Within DFT-PBE, Pd2BaP2 (I4/mmm, No. 139) (started as I4/mmm) is found to have a volume of 19.4 Å³ per atom.

Within r2SCAN+D3(BJ), NbCl2I2 (Immm, No. 71) is found to have a volume of 30.2 Å³ per atom.

Within PBE+D3, AlGa2InSb4 (R3m, No. 160) (+2% biaxial strain in the (11-20) plane) is found to have a volume of 32.3 Å³ per atom.

W3NbSe8 (P-6m2, No. 187) (+1% biaxial strain in the (0001) plane) was studied in r2SCAN+rVV10, where its volume equals 21.4 Å³ per atom.